1. HfZrO₄ (hafnium zirconate) (#2), Fe_Zr center, alloy with ordered site occupancies: r2SCAN with HSE06 band edges (remark: this method missed its lab check on levels) zero-phonon line for hole capture in charge state -2 3.71 eV, reorganization energy for hole capture by the q = -2 defect 0.76 eV, mean phonon energy E_ph for capture of a hole by the -2 charge state 68 meV, Huang–Rhys factor (lower bound) for hole capture in the -2 charge state 11.1, crossing-point barrier for nonradiative multiphonon hole capture by the center in charge state -2 2.86 eV, photoluminescence linewidth at 300 K for recombination of a valence-band hole with the defect in charge state -2 0.58 eV
2. Mo(110), with half a layer of O in threefold hollows (2×1), C atom (bonded to H and 2 C; one of 4 alike) of intact adsorbed benzotriazole, coverage 0.89 per nm²: RPBE ΔSCF on r2SCAN+rVV10 geometries (remark: not checked against measurements) core-level C 1s binding-energy shift (relative to C bonded to H and 2 C in gaseous benzotriazole, a mean over 4 such atoms, after adding the adsorbate-free surface's work function) -1.38 eV
3. a-InGaO (In:Ga = 1:5), O atom (neighbours Ga at 1.88 Å (which has 4 O), Ga at 1.88 Å (4 O), Ga at 1.94 Å (4 O)), melt-quench model no. 5, without defects: HSE06 ΔSCF on r2SCAN geometries (remark: not checked against measurements; a learned potential made the glass) ΔBE(O 1s) relative to the O mean in the defect-free film 0.53 eV
4. GaAs (F-43m), Si on As's site at the Ga core of the Frank partial of vacancy type, Burgers vector 1/3⟨111⟩, line along ⟨110⟩, fault plane (111), lowest core structure found, one defect per 16.0 Å of line: dielectric-dependent r2SCAN hybrid on r2SCAN geometries (remark: the same calculation in r2SCAN missed its lab check in Si; includes the potential of a charged line, which depends on the cell) E_b to the dislocation (q = -1, E_b > 0 attractive) 0.26 eV
5. SiC (carborundum) (#186), polytype 6H, tensile axis [101̄0], other σ_ij = 0: HSE06 on r2SCAN geometries (remark: on a coarse k-mesh that may miss the band edges) E_g at the highest stress reached with r2SCAN 2.02 eV
6. initially clean Cu(111) surface with O at a coverage of 6.1 × 10¹⁴ cm⁻², recoil ejection of CuO from the surface, kick along the outward normal to the group CuO as a whole with ligands that it shared with its neighbours, which has 9 Cu-Cu and 2 O-Cu bonds to the surface and whose Cu lies 1.13 Å below the highest atom, 0.66 nm² cell at 0 K: PBEsol on r2SCAN geometries (remark: the same calculation in r2SCAN missed its lab check on differences between elements' cohesive energies) frozen-geometry removal energy E_rem of neutral CuO 6.39 eV
7. NbC (columbium carbide) (#225), one F atom captured by the Nb monovacancy, 5 Nb and 7 C around the F atom, C of the host moved out of lattice position: r2SCAN net Bader charge of fluorine -0.86 e, Bader atomic volume of fluorine 10.6 Å^3
8. C vacancy near the nitrided SiO₂/4H-SiC interfaces on both polar faces, 5.8 Å into the 4H-SiC from interface 2, the C face, (000-1), of 4H-SiC against nitrided SiO2, at a site bonded to 4 Si: TASK (remark: one site in one model; the same calculation in HSE06 missed its lab check) +2/+1 trap level above the valence band edge of 4H-SiC 1.30 eV, +1/0 trap level above the valence band edge of 4H-SiC 1.40 eV, 0/-2 trap level above the valence band edge of 4H-SiC 2.45 eV
9. Cl-covered Si₀.₅Ge₀.₅(100) surface (2×1, 1 Cl on each dimer atom), etch step (*Si)GeCl3 → *SiCl + GeCl2(g) (GeCl2 leaving; once the site has reacted with 2 Cl2), at the Ge that starts bonded to Cl at 2.18, Cl at 2.18, Cl at 2.20, Cl at 2.77 and Si at 2.53 Å, whose 2.18 Å bond breaks, whose 2.53 Å bond breaks, 1.22 nm² cell: r2SCAN+rVV10 (remark: this method missed its lab check on barriers; a lower path may exist; includes the strain of a crowded layer; one random arrangement of the alloy) activation barrier 0.41 eV
10. clean GaN(101̄0) surface, recoil ejection of N from the surface, primary knock-on atom N, 0.91 Å deeper than the outermost atom, 4 N–Ga bonds to the slab, directed along the normal toward vacuum, 0.99 nm² cell, 0 K: r2SCAN (remark: not checked against measurements) vertical dissociation energy for removing a neutral nitrogen atom at fixed geometry 8.16 eV
11. amorphous phase of ZrO₂, reaction Zr-O + H2S → Zr-SH + H-O of one molecule with one Zr-O bond, bond selected as typical, Zr–O distance 2.04 Å, first shell of 6 O for the attacked Zr and 3 Zr for the leaving O, Zr–O–Zr angles involving the bond 106°, 142°: r2SCAN+rVV10 (remark: a learned potential made the glass; other bonds change too; the attacked bond doesn't fully break) ZPE correction to the barrier measured from the separated reactants (free gas and empty glass) 0.07 eV, zero-point energy correction to the reaction energy (relative to the free gas and the empty glass) 0.20 eV
12. a-GaZnO (Ga:Zn = 5:1), Ga atom (bonded to 4 O at 1.80 to 1.89 Å), melt-quench model no. 3, without defects: HSE06 on r2SCAN geometries (remark: such values missed their lab check; a learned potential made the glass) quadrupole interaction constant C_Q of the ⁷¹Ga nucleus -11.4 MHz
13. In₂O₃(111) (bixbyite, Ia-3, clean surface), etch step CCl4(g) → CCl3 (near the surface, with no covalent bond to it) + Cl (on 2 In), where the CCl3 is held as a cation (CCl4 breaking its C-Cl bond), 1.78 nm² surface cell: HSE06-D3(BJ)//r2SCAN+rVV10 (remark: not checked against measurements) ΔE‡ relative to the adsorbed reactants 0.88 eV, relative TS energy (separated reactants = 0) 0.02 eV, reverse barrier height 0.20 eV, overall forward barrier (maximum energy rise between any two states in reaction order) 0.88 eV
14. Zn2SnO4 (zinc orthostannate) (P4122), Sn-site Er, each chemical potential set to the energy per atom of the pure element: rev-vdW-DF2 with HSE06 band edges (remark: the guest's 4f shell is frozen; not checked against measurements) E_form (E_F at midgap) -2.49 eV, stable charge state q at midgap E_F -1 e
15. gas-phase Zr(N(CH₃)₂)4 + HCl → Zr(N(CH₃)₂)3Cl + HN(CH₃)₂: PW6B95-D3(BJ)//ωB97X-D3(BJ) (remark: the same calculation in ωB97M-V missed its lab check on transition metals' reaction enthalpies) ΔH_r(T = 298 K) -123.2 kJ mol⁻¹
16. P63mc InN containing 2.0×10²¹ cm⁻³ of S_N substitutional defects (6.25% of N sites), neutral dopants arranged periodically, fixed undoped r2SCAN cell, without spin-orbit interaction: r2SCAN (remark: not checked against measurements) carrier group velocity at the Fermi surface divided by that of the pristine host band, corrected for the array's zone folding 1, Bloch spectral weight of the unfolded band at the Fermi level E_F 93 %, S band character at E_F 1.7 %, projected weight of the undoped band on the atom to be replaced, at the Fermi surface 3.7 %
17. gaseous P(O)H, name: hydridooxophosphorus: binary-encounter-Bethe (BEB) theory on G0W0 levels//ωB97X-D3(BJ) (remark: this method missed its lab check) maximum total EI cross section 5.18 Å²
18. α-cristobalite SiO₂(101) with a single-silanol density of 4.9 nm⁻², reaction Ge-O-H* + ZrCl4 → Ge-O-ZrCl3* + HCl (next cycle's ligand exchange; following O-H* + GeCl4 → O-GeCl3* + HCl and then O-GeCl3* + H2O → O-GeCl2(OH)* + HCl and then O-GeCl2(OH)* + H2O → O-GeCl(OH)2* + HCl and then O-GeCl(OH)2* + H2O → O-Ge(OH)3* + HCl; the grafted Ge is bonded to one O of the surface), 1.63 nm² supercell: HSE06-D3(BJ)//r2SCAN+rVV10 with a ωB97M-V cluster correction (remark: r2SCAN+rVV10 missed its lab check on barriers; a lower path may exist) barrier height ΔE‡ referenced to the adsorbed reactant state 1.13 eV, relative energy of the TS (separated reactants = 0) -0.64 eV, E(TS) − E(adsorbed products) 0.35 eV, effective barrier with desorption included (largest climb from any state to a later one along the reaction path) 1.28 eV
19. pristine Ir(111) surface, reaction O2 → O* + O* (dissociative adsorption), 1.02 nm² surface cell: rev-vdW-DF2//r2SCAN+rVV10 (remark: r2SCAN+rVV10 missed its lab check on barriers) forward reaction barrier from the adsorbed state 0.10 eV, saddle-point energy relative to the separated reactants -1.33 eV
20. the second transition state in the aqueous cleavage of the Si-N bond of Si(NH2)F2-N(SiH3)2 (a cluster model of silicon nitride) by HO2⁻ (keeping its O-O bond), 3 further explicit waters, etchant at 1 mol/L, associative path; at this point: 2 H transfers: B3LYP-D4/C-PCM Si–N distance to the leaving group 1.740 angstrom, imaginary-mode frequency ν_i (magnitude) 716 1/cm
21. Ru(0001) with a (2×2) O adlayer at quarter-monolayer coverage in hcp hollows, gain peak (mostly the antisymmetric deformation of CH3 bonded to C) in the infrared difference spectrum (after less before, reacting groups only, field normal to the surface, 20 cm-1 line width) of the step Pt(MeCp)Me3 → Pt(MeCp)Me2* + Me*, cell area 1.0 nm²: r2SCAN+rVV10 (remark: not checked against measurements; the product may have lower forms) IR intensity gain per cell, expressed as a single line of equal peak height 9.1 km/mol
22. a shorted capacitor of polar (Pca21) ZrO2 (001) between W(110) electrodes, 8 cation planes thick, bcc W strained to fit the film, abrupt single-domain model, polarization counted from cubic fluorite, with 1/2 O removed and 1/2 N added for each outermost cation at its top interface, polarized toward the top interface: HSE06 band edges on the r2SCAN+rVV10 line-up (remark: this method missed its lab check) n-type SBH (polarization away from the interface) 1.95 eV, electron barrier height for polarization directed toward the interface 1.75 eV, hole SBH at the interface on the tail side of the polarization vector 3.61 eV, p-type SBH (polarization into the interface) 3.81 eV
23. zinc-blende GaP (F-43m), Sn on P's site, charge +1, spin 1, about C3v symmetry, nucleus: Ga with 4 P at 2.35 to 2.38 Å, 5.98 Å from the atom with the most spin, mean of 6 alike: HSE06 (remark: the ground state is unsure) N↑ − N↓ in the atom's Voronoi cell 0.017 electrons, N_s↑ − N_s↓ in the atom's PAW sphere 0.001 electrons, p-orbital spin population in the atom's PAW sphere 0.014 electrons, d-orbital spin population in the atom's PAW sphere 0.005 electrons
24. Ho-doped antipolar orthorhombic Pbca HfO₂ with 18.8% Ho on the cation sites and 4.69% charge-compensating O vacancies on the O sites, cell and ions relaxed to zero stress, single Hf₂₆Ho₆O₆₁ SQS cell: PBEsol (remark: not checked against measurements; a more distorted form of the stress-free antipolar phase is lower) smallest pseudocubic lattice constant 5.067 angstrom, median of the three pseudocubic lattice parameters 5.116 angstrom, longest pseudocubic axis 5.237 angstrom